triclinic AgZnGaS₃ (P1, no. 1) by HSEsol → median energy of optical transitions 6.994 eV
tetragonal Sc₂CrO₆ (I4̄2m, no. 121) by TASK → median energy of optical transitions 6.337 eV